DFT results

When Os on Ga's site in wurtzite GaN [P63mc] (charge +3, spin 1, about C3v symmetry, nucleus: Ga with 4 N at 1.91 to 2.09 Å, 3.24 Å from the atom with the most spin, mean of 3 alike) is calculated with r2SCAN on HSE06 geometries, the ⁶⁹Ga quadrupolar coupling constant C_Q is 45.2 MHz and the Voronoi spin population of the atom is 0.015 electrons.
When Ca incorporated on the Hf sublattice in m-hafnium(IV) oxide is calculated with HSE (remark: a charge may not be stable; a further charge may be stable), the highest stable charge state is 1 e.
We ran DD-PBE0 on r2SCAN geometries on interstitial Mg in borosilicate glass at 4 B : 15 Si (charge q = +2, E_F − E_VBM = E_g/2, mean of the per-cell minimum-energy sites) (remark: not checked against measurements; the glass is a bond-switching model) and found that its formation energy with μ_Mg set to the energy of an isolated Mg atom is -2.62 eV.
We ran rev-vdW-DF2 on solid Lu(C10H10F7O2)3(phen) (C10H10F7O2 has SMILES CC(C)(C)C(=O)C=C([O-])C(F)(F)C(F)(F)C(F)(F)F) (molecular solid, P21/c, 4 f.u. per primitive cell, assumed isostructural with the dysprosium analogue) (remark: this method missed its lab check on differences between like compounds; this functional's sublimation energies depend on the pseudopotentials) and found that its sublimation energy at 0 K without ZPE is 196.2 kJ/mol, its enthalpy of sublimation at 298 K, estimated as the static sublimation energy minus 2RT is 191.2 kJ/mol, its cohesive energy of the crystal relative to unrelaxed molecules is 218.2 kJ/mol and its energy change upon gas-phase geometry optimization of a molecule extracted from the crystal is -22.0 kJ/mol.
We ran r²SCAN on an O atom (bonded to 2 In and 1 Zn; 3.61 Å from the defect) at interstitial H (charge +1; as a hydroxyl; nearest metals Zn at 2.4 Å, In at 2.5 Å, Zn at 2.5 Å, Ga at 2.6 Å and Zn at 2.7 Å) in amorphous In-Ga-Zn oxide (In:Ga:Zn = 3:2:1) (remark: such values missed their lab check; a learned potential made the glass; the sign means little, as η is near 1) and found that its ¹⁷O QCC (C_Q) is 4.36 MHz and its quadrupolar asymmetry parameter η_Q is 0.96.
We ran HISS + one-dimensional multiphonon theory with HSE06 coupling on C on Si's site in β-Si3N4 [P63/m] (net spin 1 μB at charge +1 and 0 μB at charge 0) (remark: one vibration describes it poorly; from an extrapolated curve; such values missed their lab check badly, and real capture can be far faster) and found that its σ_p (direct multiphonon, 300 K, q = 0) is 1.8e-16 cm².
We ran rev-vdW-DF2 on the reaction CH2NCCH* → CHCN* + CH2* on Al/Cu-terminated θ-CuAl2(101) and found that its nitrogen-carbon distance in the activated complex (bond being broken) is 2.02 angstrom, its transition-state imaginary-mode wavenumber with immobile slab atoms, sign dropped is 389 cm^-1, its total net Bader charge of the adsorbed species in the TS geometry is -1.59 e and its ΔZPE‡ (forward) is -0.10 eV.
When an H atom (neighbours Ga at 1.65 Å (which has 3 O), Zn at 1.81 Å (3 O); nearest O at 2.81 and 2.81 Å) at an O vacancy holding one H (charge +1; as H on metal; the missing O was bonded to 1 Ga and 2 Zn; nearest metals Ga at 1.8 Å, Zn at 2.1 Å, Zn at 2.8 Å, Zn at 3.2 Å and Zn at 3.3 Å) in amorphous indium gallium zinc oxide with an atomic ratio of In:Ga:Zn = 1:1:4 is calculated with r²SCAN (remark: such values missed their lab check, which had only other elements; a learned potential made the glass), the ²H NMR quadrupolar coupling parameter C_Q is 0.065 MHz and the quadrupolar asymmetry parameter η_Q is 0.30.
When an O atom (bonded to 2 In and 2 Zn; 2.70 Å from the defect) at interstitial H (charge -1; as H on metal; nearest metals In at 1.8 Å, In at 2.2 Å, Zn at 2.4 Å, Ga at 3.1 Å and Ga at 3.3 Å) in amorphous form of InGaZnO4 is calculated with r²SCAN (remark: not checked against measurements; a learned potential made the glass; usually not the lowest form at this charge; includes a lasting rearrangement of the glass; without the cell's charged background, about 0.2 eV higher per unit of positive charge; with the core hole its sign may differ), the initial-state O 1s core-level binding energy shift relative to the O average in the defect-free film is -0.01 eV and the change in the atom's initial-state O 1s binding energy on introducing the defect is -0.51 eV.
We ran r2SCAN with semicore states on an O atom (bonded to 3 Ga at 1.86 to 1.91 Å) (the lower in coupling of 2 such) in a-In-Ga-O (cation ratio In:Ga = 1:5) (melt-quench model no. 8, without defects) (remark: such values missed their lab check; a learned potential made the glass) and found that its ¹⁷O QCC (C_Q) is 5.15 MHz.
When a near-interface interstitial H atom in the pseudomorphic In0.5Ga0.5P-on-GaAs(001) stack (distance from interface 1 4.2 Å into GaAs, charge +1 structure bonded to 1 As + 1 Ga, charge -1 structure bonded to 1 Ga) is calculated with r²SCAN (remark: one site in one model; shallow levels aren't counted), the charge state with minimum formation energy at the GaAs VBM is 1 e and the charge state with the lowest formation energy for E_F at the CBM of GaAs is -1 e.
When one added atom of chlorine in Al3Hf [I4/mmm, No. 139] (on the Al sublattice, displacing the host Al, D0_22 type) is calculated with r²SCAN (remark: not checked against measurements; may not be converged with the cell's size), the defect formation energy relative to the lowest-energy Cl site at the Al-rich limit where a native defect becomes spontaneous is 0.91 eV, the defect formation energy relative to the lowest-energy Cl site at the Hf-rich limit where a native defect becomes spontaneous is 1.25 eV and the formation energy relative to the most stable Cl site, at the midpoint of the chemical potential range is 0.84 eV.
We ran r²SCAN on Cu substituting for Al at the Σ7 (321)[-111] symmetric tilt grain boundary in CsCl-type RuAl (substituting for Al 2.3 Å from the boundary plane, one solute atom per 1.00 nm²) (remark: not checked against measurements) and found that its E_seg relative to a substitutional site in bulk RuAl (negative if bound) is -0.25 eV.
When a free-standing (111)-cut slab of CaF₂-type CeO2 (Fm-3m) containing 5 cation planes (HF coverage of 5 per 51 Å² on each side) is calculated with r2SCAN+rVV10 (remark: not checked against measurements), the percent change in the distance between cation planes 1 and 2 with respect to the bulk (counting inward from each surface and averaging the two) is -0.1 % and the percent change in the distance between cation planes 2 and 3 with respect to the bulk (counting inward from each surface and averaging the two) is 0.0 %.
When a short-circuited RhAl(001)/Al0.67Sc0.33N(0001)/RhAl(001) capacitor with a wurtzite film and Rh-terminated electrodes (8 cation planes thick, ordered alloy with zigzag chains of the rarer cation, CsCl-type RhAl strained to fit the film, abrupt single-domain model, polarized from bottom to top, with one N moved from the film's outermost layer into the electrode at the top interface, one per 83 Å², neutral cell, planes counted from the interface that the polarization points away from) is calculated with r2SCAN+rVV10 (remark: not checked against measurements; the electrode is strained by up to 5.3%), the PDOS of cation plane 7 at the Fermi level is 0.017 per eV per cation and the PDOS of cation plane 8 at the Fermi level is 0.058 per eV per cation.
When a substrate-free HfO2 film 6 cation layers thick, cut parallel to the (001) plane of the monoclinic P21/c crystal (1 Zr (on Hf) per 53 Å² 2×1 cell, clean faces, dopants in the first cation layer) is calculated with r2SCAN+rVV10 (remark: not checked against measurements), the average change in bond vectors upon doping, cation layer 1 counted from the surface near the dopants is 0.02 angstrom, the average change in bond vectors upon doping, cation layer 2 counted from the surface near the dopants is 0.01 angstrom, the average change in bond vectors upon doping, cation layer 3 counted from the surface near the dopants is 0.00 angstrom, the average change in bond vectors upon doping, cation layer 4 counted from the surface near the dopants is 0.00 angstrom, the average change in bond vectors upon doping, cation layer 5 counted from the surface near the dopants is 0.00 angstrom and the average change in bond vectors upon doping, cation layer 6 counted from the surface near the dopants is 0.00 angstrom.